{"formula": "PbZn6Pd7F42", "sg": "P1", "xc": "r²SCAN0", "remark": "the magnetic order is undecided", "maximum atomic magnetic moment μ_max [μ_B]": 1.47, "saturation magnetization [T]": 0.03}